subsurface interstitial O under the Si/Ti-terminated Ti5Si3(0001) surface, the most weakly bound atom of an adsorbed layer of 10.4 O atoms/nm² (5 per cell), with the others left on the surface, most stable site 2.15 to 4.3 Å deep | rev-vdW-DF2 | largest displacement of a host atom (in the cell, from all its O atoms together): 0.27 Å | strain energy of the host lattice (in the cell, from all its O atoms together): 0.69 eV
Pt(111) with O at the transition state for inward diffusion, the most weakly bound atom of an adsorbed layer of 4.2 O atoms/nm² (2 per cell), with the others left on the surface, between its most stable site on the surface and that up to 2.15 Å deep | rev-vdW-DF2 | largest displacement of a host atom (in the cell, from all its O atoms together): 0.78 Å | strain energy of the host lattice (in the cell, from all its O atoms together): 1.91 eV
S adsorbed on Al/Co-terminated CoAl(110), 1.5 S atoms/nm², most stable site | rev-vdW-DF2 | largest displacement of a host atom: 0.11 Å | strain energy of the host lattice: 0.10 eV
the transition state for diffusion of N into the Al/Ni-terminated NiAl(110) surface, the most weakly bound atom of an adsorbed layer of 5.7 N atoms/nm² (4 per cell), with the others left on the surface, between its most stable site up to 2.15 Å deep and that 2.15 to 4.3 Å deep | rev-vdW-DF2 | largest displacement of a host atom (in the cell, from all its N atoms together): 0.52 Å | strain energy of the host lattice (in the cell, from all its N atoms together): 2.41 eV